Task: estimate the r²SCAN+D4 result for the (01-15) surface of rhombohedral GeSe (R3m).
Answer: surface energy 0.31 J/m2

Task: estimate the r2SCAN result for cubic spinel ZnIn2O4(311) surface (remark: may be polar).
Answer: surface energy 1.34 J/m2

Task: estimate the r²SCAN+rVV10 result for orthorhombic Sc5Sb2Te2(011) surface (#64).
Answer: surface energy 1.00 J/m2

Task: estimate the r2SCAN result for D024 TiPd3(10-10) surface (#194).
Answer: surface energy 1.93 J/m2

Q: What does r2SCAN give for tetragonal Ta5W3(110) surface (#123)?
A: The surface energy is 2.89 J/m2.

Task: estimate the r2SCAN result for tetragonal SrAg8Al4(110) surface (#139).
Answer: surface energy 1.01 J/m2

Task: estimate the r2SCAN result for CsCl-type YPd(221) surface.
Answer: surface energy 1.20 J/m2

Task: estimate the r²SCAN+rVV10 result for monoclinic YGeTe3(100) surface (#12).
Answer: surface energy 0.18 J/m2